Computed values

RPBE//r²SCAN+rVV10 gives the etch step (*O)SiF(CH3)2 + HCl(g) → *OH + SiClF(CH3)2(g) (HCl breaking the last Si-O back bond) on α-cristobalite SiO2(101) with 4.9 single silanols per nm² (1.63 nm² cell) (remark: r2SCAN+rVV10 missed its lab check on barriers) an activation barrier (from the adsorbed state) of 1.16 eV, a transition-state energy (relative to the separated reactants) of 1.16 eV and a reverse barrier (from the adsorbed products) of 0.98 eV.
DD-PBE0 on HSE06 geometries gives a lithium–lanthanum defect pair (Liᵢ–La_Hf) in monoclinic hafnium dioxide (No. 14) (charge +2, spin 1, about C1 symmetry) a net spin on all the Hf atoms of -0.06 electrons, a net spin on all the La atoms of 0.04 electrons, a net spin on all the Li atoms of -0.01 electrons and a net spin on all the O atoms of 2.02 electrons.
DD-PBE0 on HSE06 geometries gives a hydrogen–beryllium defect pair (Hᵢ–Be_Al) in aluminium nitride (AlN) (charge -1, spin 1/2, about Cs symmetry, nucleus: H with 3 Al at 1.94 to 2.05 Å and 3 N at 2.01 to 2.14 Å, part of the defect and with the most spin) (remark: this charge is never the stable one) an isotropic ¹H hyperfine coupling a of 1102 MHz, an axial ¹H hyperfine coupling b (A∥ = a + 2b) of 1.80 MHz and a net spin on the atom (in its Voronoi cell) of 0.526 electrons.
rev-vdW-DF2 predicts that the band of the Ge-B stretch of BH2 bonded to Ge (one mode per cell) at the reacting site after the step BH3(g) → BH2* + H* (at two bonded surface atoms (bare Ge and bare Ge)) on otherwise H-terminated Si(110) (1.3 nm² cell) (remark: not checked against measurements; the product may have lower forms) has an infrared intensity (per cell, field normal to the surface) of 1.1 km/mol.
RPBE ΔSCF on r²SCAN+rVV10 geometries predicts that a C atom (bonded to 3 C and Ir) of intact adsorbed (1,5-cyclooctadiene)(ethylcyclopentadienyl)iridium on Ir(111), with a quarter layer of O in fcc hollows (2×2) (coverage 0.98 per nm²) (remark: not checked against measurements) has a core-level C 1s binding-energy shift (relative to C bonded to 3 C and Ir in gaseous Ir(EtCp)(cod), after adding the adsorbate-free surface's work function) of 0.43 eV.
LAK on r²SCAN geometries gives an O atom (bonded to 3 In and 1 Zn; 3.16 Å from the defect) at an O vacancy holding two H (charge 0; as two H on metals; the missing O was bonded to 3 In and 1 Ga; nearest metals Ga at 1.9 Å, In at 2.3 Å, In at 2.4 Å, In at 2.8 Å and Zn at 3.3 Å) in low-density a-InGaZnO₄ (ρ = 5.53 g/cm³) (remark: such values missed their lab check; a learned potential made the glass; includes a lasting rearrangement of the glass) a quadrupole coupling C_Q of ¹⁷O of -1.66 MHz.
DD-PBE0 on HSE06 geometries predicts that a silicon–silicon defect pair (Si_Al–Si_Al) in sapphire (aluminium oxide) (charge -1, spin 1/2, about C3 symmetry, nucleus: Al with 6 O at 1.84 to 2.03 Å, 3.16 Å from the atom with the most spin, mean of 3 alike) (remark: this charge is never the stable one) has a quadrupole coupling eQVzz/h of ²⁷Al of 2.50 MHz and a net spin on the atom (in its Voronoi cell) of 0.002 electrons.
DFT-r2SCAN gives chromium replacing platinum (Cr_Pt) in platinum dialuminide (PtAl₂) (No. 225) a Bader charge of Cr of -1.19 e, a magnetic moment of Cr of 3.54 μB, a relaxation volume of 4.7 Å³ and a shortest Cr-Al distance of 2.62 Å.